LAK ΔSCF on r²SCAN geometries run on a-In–Ga–Zn–O with cation ratio In:Ga:Zn = 5:1:6, O atom (neighbours In at 2.11 Å (which has 5 O), In at 2.24 Å (6 O), In at 2.25 Å (5 O), In at 2.26 Å (5 O); 3.46 Å from the defect) at interstitial H (charge -1; as H on metal; nearest metals In at 1.9 Å, In at 2.0 Å, In at 2.2 Å, Zn at 2.9 Å and In at 3.5 Å) (remark: not checked against measurements; a learned potential made the glass; usually not the lowest form at this charge; includes a lasting rearrangement of the glass; without the cell's charged background, about 0.2 eV higher per unit of positive charge) finished: E_B(O 1s) − ⟨E_B(O 1s, defect-free film)⟩ = 0.14 eV
r²SCAN ΔSCF run on amorphous gallium-zinc oxide (1:1 Ga:Zn), O atom (neighbours Ga at 1.77 Å (which has 3 O), Ga at 1.80 Å (4 O); 2.88 Å from the defect) at an O vacancy holding two H (charge 0; as two H on metals; the missing O was bonded to 2 Ga and 2 Zn; nearest metals Ga at 1.9 Å, Zn at 2.3 Å, Zn at 2.7 Å, Zn at 3.0 Å and Ga at 3.0 Å) (remark: not checked against measurements; a learned potential made the glass) finished: E_B(O 1s) − ⟨E_B(O 1s, defect-free film)⟩ = -0.92 eV
ωB97M-V//PBE0-D3(BJ) in PySCF run on gas-phase reaction TeH(OtBu) → TeH(OH) + Me2C=CH2 (remark: not checked against measurements) finished: ΔH_rxn at 298 K = 67.3 kJ mol⁻¹
r²SCAN + Landauer transport run on asymmetric high-angle grain boundary in bcc Mo, Σ33 (-2 -13 5)/(-3 -3 2), 33.6°, with interstitial C impurity, site ranked 24 of 76 from the most stable by a learned potential, 0.72 solute atoms per nm² (remark: this method missed its lab check on pure metals' clean boundaries) finished: impurity-induced excess boundary resistance (resistance × area) = 0.071 fΩ m², areal resistance = 0.909 fΩ m², mean electron reflectivity seen from the (-2 -13 5) grain = 52.8 %, mean electron reflectivity seen from the (-3 -3 2) grain = 52.1 %, G/A (Landauer) = 0.5771 ×10¹⁵ S/m²